DFT results

crystal & symmetry & system & method & formation energy [eV] \\
\hline
Cd$_{3}$HgSe$_{3}$Te & P3m1 & Cd$_\text{i}^{0}$, pure-element reservoirs, 32-atom supercell & r2SCAN & 0.61 \\